{"formula": "MoRu", "sg": "P-6m2", "case": "niobium dopant on a molybdenum site, site fraction 1/18", "xc": "r2SCAN+rVV10", "density of states within about 0.4 eV of the Fermi level [states/eV per atom]": 0.904}